Calculated properties

compound  space group  case  theory  result  experimental value
Sn2S3Se  P3m1  (0001) biaxial strain, ε = +1%  PBE+D3(BJ)  unit-cell edge length a 3.743 Å; unit-cell edge length c 11.57 Å; mass per unit volume 4.881 g cm⁻³; mean distance to the closest neighbouring atom 2.619 Å; min. S–1NN distance 2.600 Å; maximum first-shell S–neighbour separation r_max 2.607 Å  -
Zn3HgS2Se2  Cm  -  r²SCAN  unit-cell edge length a 27.04 Å; lattice parameter b 3.972 Å; unit-cell edge length c 6.968 Å; mass per unit volume 5.678 g cm⁻³; mean distance to the closest neighbouring atom 2.397 Å; lattice parameter β (conventional cell) 104.7 °  -
InAlN2  P3m1  +1.6% biaxial strain in the (0001) plane  PBEsol  unit-cell edge length a 3.360 Å; unit-cell edge length c 5.397 Å; mass per unit volume 5.343 g cm⁻³; mean distance to the closest neighbouring atom 1.964 Å; min. In–1NN distance 2.106 Å; maximum first-shell In–neighbour separation r_max 2.183 Å  -
Mn5LaP3  Cmcm  -  PBE  unit-cell edge length a 3.685 Å; lattice parameter b 11.97 Å; unit-cell edge length c 11.51 Å  -
VNiAs2  Pmn21  -  PBEsol  unit-cell edge length a 3.367 Å; lattice parameter b 5.539 Å; unit-cell edge length c 6.147 Å; mass per unit volume 7.517 g cm⁻³; mean distance to the closest neighbouring atom 2.393 Å; min. Ni–1NN distance 2.400 Å  -
AlB4N5  R3m  -  PBEsol  unit-cell edge length a 2.665 Å; unit-cell edge length c 32.90 Å; mass per unit volume 3.454 g cm⁻³; mean distance to the closest neighbouring atom 1.569 Å  -
AlInSc5N7  Cm  (001) biaxial strain, ε = -2.4%  r²SCAN  unit-cell edge length a 13.47 Å; lattice parameter b 3.095 Å; unit-cell edge length c 7.817 Å; mass per unit volume 5.093 g cm⁻³; mean distance to the closest neighbouring atom 2.155 Å; min. Al–1NN distance 2.113 Å  -
Nb3SnPb2O9  P-3m1  -  r²SCAN  unit-cell edge length a 5.746 Å; unit-cell edge length c 6.987 Å; mass per unit volume 7.943 g cm⁻³; mean distance to the closest neighbouring atom 2.191 Å; min. Sn–1NN distance 2.858 Å; maximum first-shell Sn–neighbour separation r_max 2.873 Å  -
Zr3N  R-3c  (0001) biaxial strain, ε = -0.75%  PBEsol  unit-cell edge length a 5.569 Å; unit-cell edge length c 15.65 Å; mass per unit volume 6.820 g cm⁻³; mean distance to the closest neighbouring atom 2.240 Å; min. N–1NN distance 2.240 Å; maximum first-shell N–neighbour separation r_max 2.240 Å  -
Mo4Se3Te5  Pm  (001) biaxial strain, ε = -1%  rev-vdW-DF2  unit-cell edge length a 5.907 Å; lattice parameter b 3.412 Å; unit-cell edge length c 13.77 Å; mass per unit volume 7.529 g cm⁻³; mean distance to the closest neighbouring atom 2.618 Å; min. Mo–1NN distance 2.538 Å  -
TaP  P63/mmc  -  PBE  unit-cell edge length a 3.296 Å; unit-cell edge length c 6.733 Å; mass per unit volume 11.11 g cm⁻³; mean distance to the closest neighbouring atom 2.541 Å; min. P–1NN distance 2.541 Å; maximum first-shell P–neighbour separation r_max 2.541 Å  TaP (tetragonal, I41md): density = 11.15 g/cm³ (theoretical density)
VWO5  Pmn21  -2.4% biaxial strain in the (001) plane  r²SCAN  unit-cell edge length a 3.708 Å; lattice parameter b 3.820 Å; unit-cell edge length c 12.40 Å; mass per unit volume 5.954 g cm⁻³; mean distance to the closest neighbouring atom 1.786 Å; min. W–1NN distance 1.790 Å  -
PtNi  R-3m  -  PBE  unit-cell edge length a 2.716 Å; unit-cell edge length c 12.74 Å; mass per unit volume 15.53 g cm⁻³; mean distance to the closest neighbouring atom 2.640 Å  -
SnGe6C  P3m1  uniaxial [0001] strain of +1%  r²SCAN  unit-cell edge length a 3.891 Å; unit-cell edge length c 12.98 Å; mass per unit volume 5.529 g cm⁻³; mean distance to the closest neighbouring atom 2.305 Å; min. Ge–1NN distance 2.007 Å; maximum first-shell Ge–neighbour separation r_max 2.689 Å  -
SnHfS2Se2  P3m1  (0001) biaxial strain, ε = -1.5%  PBE+D3(BJ)  unit-cell edge length a 3.651 Å; unit-cell edge length c 11.99 Å; mass per unit volume 6.231 g cm⁻³; mean distance to the closest neighbouring atom 2.597 Å; min. S–1NN distance 2.534 Å; maximum first-shell S–neighbour separation r_max 2.582 Å  -
Zn2PdTi  Fm-3m  -  PBEsol  unit-cell edge length a 6.078 Å; mass per unit volume 8.431 g cm⁻³; mean distance to the closest neighbouring atom 2.632 Å  -
h-BN  -  (0001) biaxial strain, ε = -0.75%  rev-vdW-DF2  unit-cell edge length a 2.491 Å; unit-cell edge length c 6.540 Å; mass per unit volume 2.345 g cm⁻³; mean distance to the closest neighbouring atom 1.438 Å; min. B–1NN distance 1.438 Å; maximum first-shell B–neighbour separation r_max 1.438 Å  unstrained BN (hexagonal, P63/mmc): a = 2.5, c = 6.7 Å, density = 2.27 g/cm³ (theoretical density)
Mo2SSe2Te  P3m1  (0001) biaxial strain, ε = +1%  PBE+D3(BJ)  unit-cell edge length a 3.331 Å; unit-cell edge length c 12.74 Å; mass per unit volume 6.911 g cm⁻³; mean distance to the closest neighbouring atom 2.528 Å; min. Te–1NN distance 2.711 Å; maximum first-shell Te–neighbour separation r_max 2.711 Å  -
Zr3O  R32  -3% uniaxial strain along [11-20]  LDA  unit-cell edge length a 5.565 Å; unit-cell edge length c 30.89 Å; mass per unit volume 7.132 g cm⁻³; mean distance to the closest neighbouring atom 2.209 Å; min. Zr–1NN distance 2.195 Å; maximum first-shell Zr–neighbour separation r_max 2.256 Å  -
Zr2Se3S3  -  sheet  LDA  unit-cell edge length a 3.653 Å; lattice parameter b 5.192 Å; mean distance to the closest neighbouring atom 2.405 Å; distance between the outermost atomic planes 6.199 Å; min. Se–1NN distance 2.251 Å; maximum first-shell Se–neighbour separation r_max 2.777 Å  -
Fe2NiO4  Fd-3m  under 5 GPa pressure  PBEsol  unit-cell edge length a 7.976 Å; mass per unit volume 6.135 g cm⁻³; mean distance to the closest neighbouring atom 1.886 Å; mean distance between the nickel site and the 4 closest atoms 1.875 Å  Fe2NiO4 (Fd-3m) at ambient pressure: a = 8.34 Å (x-ray analysis); Fe2NiO4 (trevorite, Fd-3m) at ambient pressure: density = 5.37 g/cm³ (X-ray)
Ge3Si  P3m1  -0.75% biaxial strain in the (0001) plane  r²SCAN  unit-cell edge length a 3.926 Å; unit-cell edge length c 13.02 Å; mass per unit volume 4.702 g cm⁻³; mean distance to the closest neighbouring atom 2.404 Å; min. Si–1NN distance 2.389 Å; maximum first-shell Si–neighbour separation r_max 2.412 Å  -
ZrN  P63/mmc  +3% biaxial strain in the (0001) plane  PBEsol  unit-cell edge length a 3.260 Å; unit-cell edge length c 5.375 Å; mass per unit volume 7.065 g cm⁻³; mean distance to the closest neighbouring atom 2.313 Å; min. Zr–1NN distance 2.313 Å; maximum first-shell Zr–neighbour separation r_max 2.313 Å  unstrained ZrN (Fm-3m): density = 7.32 g/cm³ (theoretical density)
ReNbB  Fmmm  -  PBE  unit-cell edge length a 4.845 Å; lattice parameter b 7.772 Å; unit-cell edge length c 8.008 Å; mass per unit volume 12.77 g cm⁻³; mean distance to the closest neighbouring atom 2.389 Å; min. Nb–1NN distance 2.421 Å  -